We ran r2SCAN on interstitial nitrogen in a monoclinic HfO₂(010) stack between TiN(001) electrodes, enriched by 3.7 O per nm² (1.7 Å from the outermost atomic plane of the electrode at interface 1, 9.4×10¹³ cm⁻²) (remark: one site in one model; not checked against measurements) and found that its formation energy with the electron reservoir at the electrode Fermi level and N₂ molecules as the atomic reservoir is 1.34 eV.